DFT results

LiMnAsO₅ (P1̄, no. 2), neutral arsenic antisite on the manganese site (As_Mn) (site 1 of 2), 32 atoms/cell; mBEEF; computed widest gap near the Fermi level: 1.115 eV; computed gap between filled and empty levels: 0.000 eV
NbPdSi (Pnma, no. 62); HSE12s; density of states within about 0.4 eV of the Fermi level: 0.438 states/eV per atom